Simulation summary

* an interstitial O2 molecule in amorphous InGaZnO4 of low density (5.24 g/cm³), at a site beside a void where it rests at charge 0 as a triplet O2 molecule, with O bonded to no metal, and O bonded to no metal: HSE06 (relaxed in HSE06) (remark: a learned potential made the glass; not checked against measurements, and a related check on crystals missed; one site in one model) effective correlation energy U -0.10 eV